Simulation summary

| compound | symmetry | system | functional | net spin magnetisation per cell [μB] | maximum spin magnetic moment on a single atom [μB] |
|---|---|---|---|---|---|
| Mg6NiO8 | Fm-3m | neutral Li interstitial, 60-atom cell | r²SCAN+rVV10 | 1 | 0.836 |